Simulation summary

Compound; Case; Theory; Remark; E_f(F_Si) vs. HF(g) − 0.5 H2(g) and solid Si [eV]; Energy of segregation from the corresponding site 4.2 Å deep to this site (negative if favorable) [eV]
substitutional F at a top-layer Si site of the Si-terminated TaSi2(10-12) surface; F relaxes off the site; RPBE on rescaled rev-vdW-DF2 geometries; the same calculation in rev-vdW-DF2 missed its lab check on pure metals; -0.27; -3.65